Simulation summary

formula, symmetry, system, method, result
N4 Ta3 W3, "P4mm, no. 99", -0.5% uniaxial deformation along [110], r2SCAN, theoretical bandgap 0.00 eV
Al1 Cu4 Ga3 O8, "P-3m1, no. 164", -, SevenNet-l3i5 (machine-learned potential), formation energy from the elements -1.51 eV per atom
F4 Mg1 Zn1, "Cmmm, no. 65", +1.6% uniaxial deformation along [010], HSE06@PBE, theoretical lowest direct bandgap 7.735 eV
GaAlNAs, P3m1, -, PBEsol, unit-cell edge length a 3.565 Å; cell length c 5.990 Å; theoretical density 4.675 g/cm³; mean nearest-neighbor separation 2.060 Å; smallest first-neighbour distance of arsenic 2.353 Å; longest As–X distance (X = first-shell neighbor) 2.441 Å